Computed values

* V_OH defect (one H inside an O vacancy) in amorphous InGaZnO4, charge -1, H coordinated by Ga at 1.58 Å and Zn at 1.95 Å, nearest-neighbour O of H at 2.72 Å: r²SCAN (remark: a learned potential made the glass; this method's wavenumbers just missed their lab check) highest-frequency H vibrational mode (harmonic) 1783 cm^-1, net atomic charge of H from Bader analysis -0.42 e